DFT results

* InGaZnO₄ (amorphous), O atom (bonded to 1 In, 1 Ga and 1 Zn at 1.86 to 2.13 Å), undefected host, quenched structure no. 8: LAK on r2SCAN geometries (remark: such values missed their lab check; a learned potential made the glass) C_Q (e²qQ/h) of ¹⁷O -4.07 MHz